Computed values

gas-phase dissociative electron attachment e⁻ + RuCpEt → RuCp + C2H5⁻ by CCSD(T)//ωB97X-D3(BJ) (remark: not checked against measurements; some of this molecule's thresholds have a large triples correction) -> thermochemical onset at 0 K 3.53 eV
gas-phase ion-pair formation e⁻ + Sb(NMe2)2 → Sb(NMe2)⁻ + NMe2⁺ (rearranged) + e⁻ by B2GP-PLYP-D3(BJ)//ωB97X-D3(BJ) (remark: not checked against measurements) -> thermochemical onset at 0 K 6.84 eV
the gas-phase ion-pair formation e⁻ + La(NH2)(NMe2)2 → La(NMe2)2⁺ + NH2⁻ + e⁻ by ωB97M-V//ωB97X-D3(BJ) (remark: not checked against measurements) -> thermochemical onset at 0 K 7.93 eV
the gas-phase dissociative ionization e⁻ + TeCl(OtBu) → TeCl⁺ + OtBu + 2 e⁻ by PBE0-D3(BJ)//ωB97X-D3(BJ) (remark: not checked against measurements) -> thermochemical onset at 0 K 11.04 eV
gas-phase dissociative ionization e⁻ + Se(NH2)(OtBu) → Se(NH2)⁺ + OtBu + 2 e⁻ by CCSD(T)//ωB97X-D3(BJ) (remark: not checked against measurements) -> thermochemical onset at 0 K 10.88 eV
gas-phase electron-impact loss of the hmds ligand as a rearranged cation from SnH₃(hmds), leaving neutral SnH₃ with 2 e⁻ in the final state, hmds: bis(trimethylsilyl)amido by PBE0-D3(BJ)//ωB97X-D3(BJ) (remark: not checked against measurements) -> thermochemical onset at 0 K 8.90 eV
gas-phase dissociative ionization e⁻ + Mo(CO)5(SMe2) → Mo(CO)5 + Me2S⁺ + 2 e⁻ by PBE0-D3(BJ)//ωB97X-D3(BJ) (remark: not checked against measurements) -> thermochemical onset at 0 K 9.86 eV
gas-phase ion-pair formation e⁻ + ZrF3(NMe2) → ZrF2(NMe2)⁺ + F⁻ + e⁻ by CCSD(T)//ωB97X-D3(BJ) (remark: not checked against measurements) -> thermochemical onset at 0 K 10.02 eV
gas-phase dissociative ionization e⁻ + GeCl(NMe2)2 → GeCl(NMe2) + NMe2⁺ (rearranged) + 2 e⁻ by PBE0-D3(BJ)//ωB97X-D3(BJ) (remark: not checked against measurements) -> thermochemical onset at 0 K 6.81 eV
gas-phase dissociative ionization e⁻ + Si(NMe2)3(OiPr) → Si(NMe2)2(OiPr) + NMe2⁺ (rearranged) + 2 e⁻ by PBE0-D3(BJ)//ωB97X-D3(BJ) (remark: not checked against measurements) -> thermochemical onset at 0 K 9.94 eV
gas-phase dissociative ionization e⁻ + SiF3(SMe) → SiF3 + SMe⁺ (rearranged) + 2 e⁻ by B2GP-PLYP-D3(BJ)//ωB97X-D3(BJ) (remark: not checked against measurements) -> thermochemical onset at 0 K 11.84 eV
gas-phase dissociative ionization e⁻ + AlMe2(OtBu) → AlMe2⁺ + OtBu + 2 e⁻ by CCSD(T)//ωB97X-D3(BJ) (remark: not checked against measurements) -> thermochemical onset at 0 K 11.36 eV